[DFT-PBEsol] Mg2CdZnO4 in No. 5: ρ = 5.787 g/cm^3, mean nearest-neighbour distance = 2.106 Å, a-axis length = 5.347 Å, b = 9.264 Å, c = 10.25 Å, lattice parameter β (conventional cell) = 100.2 °